First-principles data

the RPA on the rivals' mixture (on r2SCAN's orbitals) gives ScSbF6 [Cc, no. 9] a RPA energy relative to competing phases of 3 meV/atom.
the RPA on the rivals' mixture (on r2SCAN's orbitals) gives Sc2Ti3N6 [C2/m] a RPA energy relative to competing phases of 84 meV/atom.